Computed values

harmonic transition-state theory on r2SCAN+rVV10//rev-vdW-DF2 run on the reaction Mo((CH3)3CN)(N(CH3)2)* → Mo((CH3)3CN)* + N(CH3)2* on Mo/Si-terminated tetragonal MoSi2(110) (remark: the same calculation in rev-vdW-DF2 missed its lab check on barriers) finished: log10 of the forward rate constant in s⁻¹ (200 °C) = -4.0, log10 of the forward rate constant in s⁻¹ (300 °C) = -1.1, log10 of the forward rate constant in s⁻¹ (400 °C) = 1.0, log10 of the backward rate constant in s⁻¹ (300 °C, per site at unit coverages) = 8.7
rev-vdW-DF2 run on a 2-atom Sb cluster on monolayer 1T-HfS2, lowest form found, unreacted with the surface (remark: the same calculation in r2SCAN+rVV10 missed its lab check) finished: binding energy per atom against isolated adatoms (positive if bound) = 1.07 eV, energy to detach one atom as an isolated adatom = 2.14 eV, binding energy per atom against free atoms (positive if bound) = 1.85 eV
harmonic transition-state theory on r2SCAN+rVV10//rev-vdW-DF2 run on CH3CH2I* → CH3CHI* + H* on Mo(110) already carrying 5.3 × 10¹⁴ I adatoms/cm², slab area 1.12 × 10⁻¹⁴ cm² per cell (remark: the same calculation in rev-vdW-DF2 missed its lab check on clean surfaces' barriers; the layer rearranges into a higher form than its reference, and a lower one may exist; the barrier may be too high, as the path starts above the reactants' lowest state) finished: log10 of the backward rate constant in s⁻¹ (300 °C, per site at unit coverages) = 6.7
r2SCAN+rVV10 run on polar orthorhombic (Pca21) HfO2 with Ca on 3.12% of the cation sites and W on 3.12% of the cation sites, stress-free, one quasi-random Hf30CaWO64 cell, uniform polarization reversal with oxygen crossing the cation planes, through Pbcm finished: volume per cation site (at the transition state) = 32.44 Å³, calculated band gap (at the transition state) = 2.77 eV
PBE0-D3(BJ)/SMD//B3LYP-D4 run on Si(OSiH3)3-OSiH3 + NH4⁺/F⁻ (aqueous Si–O cleavage, SiO2 cluster model), reactants plus 3 explicit H2O, preformed etchant complex conc. 1 M, associative mechanism (remark: this method missed its lab check; the change with temperature is unreliable) finished: log10 of the Eyring rate per bond in s⁻¹ (80 °C, 1 mol/L of preassociated etchant) = -1.2
LDA run on HfO2 (polar orthorhombic, No. 29) doped with La and V on 3.12% and 3.12% of the cation sites respectively, unstressed, one Hf30LaVO64 special quasi-random structure, single-domain, long axis labelled 1, positive 3 along the polarization relative to the fluorite parent phase (remark: not checked against measurements) finished: elastic constant C44 = 87 GPa, elastic constant C55 = 79 GPa, elastic constant C66 = 127 GPa
rev-vdW-DF2 run on elementary step CH3CO* + * → CH3C* + O* on NiAl(100) with Al termination finished: C-O distance in the transition state (breaking bond) = 2.20 Å, magnitude of the transition state's imaginary frequency (rigid slab) = 279 cm-1, net Bader charge on the adsorbate in the transition state = -2.58 e, zero-point correction to the forward barrier = -0.05 eV
rev-vdW-DF2 run on SiCl on the Si-terminated (10-12) surface of NbSi2 precovered with 3.9 N/nm², slab area 1.53 × 10⁻¹⁴ cm² per cell (remark: the surface itself rearranges; the layer has a lower arrangement that the search missed; the search may have missed a lower arrangement of the layer) finished: shortest bond from adsorbate Si to surface Si = 2.45 Å, shortest bond from adsorbate Si to surface Nb = 2.56 Å, Si-Cl bond length within the adsorbate = 2.07 Å
HSE run on As dangling-bond defect (two As–Ga back bonds, one As–In) after Cl addition, in the interfacial region of Al2O3 on In0.5Ga0.5As(110), 1.0 Å inside In0.5Ga0.5As from its lower (110) interface with Al2O3 (interface 2) (remark: one site in one model; shallow levels aren't counted; a lower structure may be missing; the passivant also bonds to other atoms; a nearby site is lower; a lower state of another sort isn't counted) finished: stable charge across the gap of In0.5Ga0.5As = 0.00 e
rev-vdW-DF2 run on reaction Ru(cymene)(chd)* + O* → Ru(cyclo[C(C(CH3)2)CHCHC(CH3)CHCH])(chd)* + OH* on Ru(0001) precovered with 5.0 O per nm², 1.59 nm² cell, chd: 1,3-cyclohexadiene, cymene: p-cymene (remark: this method missed its lab check on clean surfaces' barriers; the clean surface's cell may differ in width) finished: energy of the transition state less that on the clean surface, both relative to the gas = 1.15 eV
HSE06 on r2SCAN geometries run on amorphous In-Ga-Zn oxide (In:Ga:Zn = 1:1:2), O atom (bonded to 1 In, 1 Ga and 2 Zn at 1.86 to 2.32 Å), defect-free, quenched sample 7 (remark: such values missed their lab check; a learned potential made the glass) finished: quadrupole coupling C_Q of ¹⁷O = -2.25 MHz
r2SCAN with half a core hole run on a-In–Ga–Zn–O with cation ratio In:Ga:Zn = 2:1:1, O atom (neighbours Ga at 1.82 Å (which has 4 O), In at 2.25 Å (6 O), In at 2.31 Å (6 O), In at 2.39 Å (6 O); 2.19 Å from the defect) at an O vacancy (charge +2; the missing O was bonded to 2 In and 1 Ga; nearest metals In at 2.0 Å, In at 2.3 Å, Ga at 2.5 Å, In at 3.1 Å and In at 3.4 Å), smeared by 1 eV, energy axis anchored to the peak position measured for ZnO (remark: not checked against measurements; a learned potential made the glass; includes a lasting rearrangement of the glass) finished: peak cross-section of the O K-edge absorption (1st of 2 peaks) = 1.12 Mb, peak cross-section of the O K-edge absorption (2nd of 2 peaks) = 1.14 Mb
LDA run on polar o-ZrO2 co-doped with cation-site Y (3.12%) and anion-site H (1.56%), σ = 0, Zr31YO63H SQS (one configuration), homogeneous P reversal through Pbcm, O anions traversing the metal planes (remark: not checked against measurements) finished: switching barrier = 129.4 meV per formula unit, energy of the reversed state relative to the start, with the dopants left in place = -0.1 meV per formula unit, spontaneous polarization (half the charge switched along c) = 65.8 μC/cm²
r2SCAN+rVV10 run on hydrogen-covered 4H-SiC(11-20), neutral N atom on Si's site, slab model with a 1.07 nm² lateral cell finished: Bader charge of the N atom (in the top atomic layer, without that site's H) = -0.89 e
r2SCAN+rVV10//rev-vdW-DF2 run on Hhfac adsorbed on Rh(100), Hhfac: hexafluoroacetylacetone (enol) (remark: the same calculation in rev-vdW-DF2 missed its lab check on binding energies) finished: harmonic free energy of adsorption at 10 Pa (200 °C) = -1.59 eV, harmonic free energy of adsorption at 10 Pa (300 °C) = -1.27 eV, harmonic free energy of adsorption at 10 Pa (400 °C) = -0.97 eV
optB88-vdW//rev-vdW-DF2 run on RhCl3 on Al/Rh-terminated RhAl(110) in the presence of preadsorbed rhodium (15.8 × 10¹⁴ atoms/cm²), slab area 1.01 × 10⁻¹⁴ cm² per cell (remark: the same calculation in rev-vdW-DF2 missed its lab check on clean surfaces; the surface itself rearranges; it may split as it lands) finished: adsorption energy (negative if bound) = -5.26 eV